{"compound": "monoclinic HfO2", "space_group": "P21/c", "system": "Ti on Hf's site next to Y on Hf's site", "method": "HSE06", "remark": "the host may rearrange around Ti_Hf–Y_Hf(+1)", "total magnetic moment in charge state +1 [μ_B]": 2}